{"formula": "gas-phase dissociative electron attachment e⁻ + Hf(OMe)4(PH3) → Hf(OMe)3(PH3) + OCH3⁻", "xc": "ωB97M-V//ωB97X-D3(BJ)", "remark": "not checked against measurements", "thermochemical threshold energy at 0 K [eV]": 3.59}
{"formula": "α-moly disilicide", "xc": "rev-vdW-DF2", "shortest Mo-Mo distance [Å]": 3.215, "shortest Mo-Si distance [Å]": 2.616, "shortest Si-Si distance [Å]": 2.590}
{"formula": "alpha-arsenic(III) telluride", "sg": "C2/m, no. 12", "case": "Li_i defect, best-case growth conditions for incorporation, μ_Li = -1.76 eV with the elemental standard state as zero", "xc": "r²SCAN+rVV10 with HSE06 band edges", "remark": "a lower state may be missing; not checked against measurements", "formation energy with Fermi level at valence band top (charge +1) [eV]": 0.15, "formation energy with Fermi level at valence band top (charge -1) [eV]": 1.91, "formation energy with Fermi level in mid gap [eV]": 0.54}
{"formula": "intermediate in the addition WO2Cl2(g) + NH3(g) → W(NH2O)(OH)Cl2(g)", "case": "singlet, whose only reacting bonds are the old H-N and the new N-O", "xc": "r²SCAN-D4//ωB97X-D3(BJ)", "remark": "not checked against measurements; strong spin-orbit coupling is left out", "enthalpy at 298 K relative to the separated reactants [kJ/mol]": 401.3}
{"formula": "diamond cubic Si", "sg": "Fd-3m", "case": "Bi on Si's site next to interstitial Cl, charge 0, atom: Si with 1 Cl at 2.09 Å and 3 Si at 2.31 to 2.34 Å, 2.1 Å from the defect", "xc": "HSE06 ΔSCF on r²SCAN geometries", "remark": "such values missed their lab check; one k-point can split like atoms by about 0.3 eV; the frozen core may make Si's shifts 10 to 20% too large", "core-level Si 2p binding-energy shift (relative to the perfect crystal) [eV]": 0.40}
{"formula": "calcium and hafnium co-doped Al0.67Sc0.33N, rocksalt phase, at 2.08% and 2.08% of the cation sites, respectively", "case": "zero stress, one Al30Sc16HfCaN48 special quasirandom structure (SQS)", "xc": "r²SCAN+rVV10", "volume per cation site [Å³]": 19.12}
{"formula": "4H-carborundum", "case": "(Cl_C–Mg_Si) defect complex, 4H polytype, charge -1, C1 symmetry, local vibrational mode: the only one, mostly of atoms other than the defect's Mg", "xc": "RPBE at r²SCAN's lattice", "remark": "may lie within the host's longitudinal optical band", "harmonic wavenumber [cm-1]": 955}
{"formula": "C dangling bond (backed by three Si, a C adatom on the hollow site) near the interface of SiO2 on the polar faces of 4H-SiC (model 3)", "case": "0.4 Å from interface 1 on the amorphous SiO2 side, Si-face (0001) 4H-SiC/SiO2 interface", "xc": "r2SCAN", "remark": "one site in one model; the same calculation in HSE06 missed its lab check", "effective correlation energy U (charge 0) [eV]": 1.93}